formula  case  theory  remark  integrated IR intensity of a single line as high as the loss peak, per cell [km/mol]
Si(001)-(2×1):H surface (termination intact outside the sites involved)  loss peak (mostly the symmetric Ge-H stretch of GeH3 bonded to Ge) in the infrared difference spectrum (after less before, reacting groups only, field normal to the surface, 20 cm-1 line width) of the step GeH3* → GeH* + H2(g) (at the two atoms of one dimer (Ge-GeH3 and Ge-H)), 2.4 nm² cell  r2SCAN+rVV10  not checked against measurements; this method's intensities are noisy on Si and Ge, and weak ones by twofold or more; the product may have lower forms  40
amorphous SiO2 with 4.1 OH per nm²  loss peak (mostly the O-H stretch of OH bonded to Si; the lower in wavenumber of 2 such) in the infrared difference spectrum (after less before, reacting groups only, field normal to the surface, 20 cm-1 line width) of the step O-H* + SiMe3Cl → O-SiMe2Cl* + CH4, 1.5 nm² cell  r2SCAN+rVV10  not checked against measurements; one small patch, and a learned potential made the glass; the product may have lower forms  5.3